Calculated properties

r²SCAN predicts that Ta2BS (space group No. 194) has an average volume per atom of 14.0 Å³/atom.
r²SCAN+U gives GaNi16Mg7O32 (space group No. 121) (remark: the magnetic order is undecided) a magnetic moment per atom of 0.30 Bohr magnetons per atom.